First-principles data

1. Au$_{5}$Cu$_{2}$Ca$_{4}$ (P2/m, #10): DFT (r2SCAN) CIE 1976 lightness 78, a* -1, color parameter b* 3, chroma C* 3
2. ZnCu$_{2}$Rh (I$\bar{4}$m2, #119): DFT (r2SCAN) CIE 1976 lightness 79, a* 0.00, color parameter b* 1, chroma C* 1
3. NiPd2S2 (Ibam): DFT (r2SCAN) CIE 1976 lightness 80, a* 2, color parameter b* -2, chroma C* 2
4. Ca3GaAlGe2 (Imm2): DFT (r2SCAN) CIE 1976 lightness 72, a* 0.00, color parameter b* -2, chroma C* 2